{"compound": "O vacancy near the interface of orthorhombic Hf0.5Zr0.5O2(100) on amorphous Al2O3", "system": "interface 1, depth 5.1 Å into a-Al2O3, 3 aluminum neighbors", "method": "r2SCAN meta-GGA", "remark": "one site in one model; a nearby site is lower; a lower state of another sort isn't counted; a lower structure may be missing; the same calculation in HSE06 missed its lab check", "transition level above valence band of orthorhombic Hf0.5Zr0.5O2 (+2/0) [eV]": 3.68}
{"compound": "H_i near the o-Hf0.5Zr0.5O2(100)/a-SiO2 interface", "system": "site 6.2 Å deep in the orthorhombic Hf0.5Zr0.5O2 from interface 2, bound to 1 O (charge +1) or to 1 Hf + 1 Zr (charge -1)", "method": "HSE06 hybrid DFT", "remark": "one site in one model; its depth differs with its charge; this method missed its lab check", "transition level above valence band of orthorhombic Hf0.5Zr0.5O2 (+1/-1) [eV]": 3.90, "transition level below conduction band of orthorhombic Hf0.5Zr0.5O2 (+1/-1) [eV]": 1.67, "transition level above valence band of amorphous SiO2 (+1/-1) [eV]": 4.26, "transition level below conduction band of amorphous SiO2 (+1/-1) [eV]": 3.21}